DFT results

monoclinic Ag1 Br6 Na1 V1 in C2 by r2SCAN+U+rVV10 -> heat of formation -0.93 eV/atom
tetragonal Au4 Cs6 H1 in P4/mnc by DFT (r2SCAN) -> heat of formation -0.31 eV/atom
orthorhombic N2 Ni3 Sr2 in Cmce by DFT (r2SCAN) -> heat of formation -0.54 eV/atom
ThCr2Si2-type SrCo2Si2 by DFT (r2SCAN) -> heat of formation -0.46 eV/atom
monoclinic Ce1 Li1 Se3 Tl1 in P2_1/m by r2SCAN+rVV10 -> heat of formation -1.36 eV/atom
ZrCoPt2 in P4/mmm by DFT (r2SCAN) -> heat of formation -0.81 eV/atom
rhombohedral As1 Ni2 O6 Sc1 in R3 by r2SCAN+U -> heat of formation -2.00 eV/atom
tetragonal Mn1 Pd2 V1 in P4/mmm by DFT (r2SCAN) -> heat of formation -0.40 eV/atom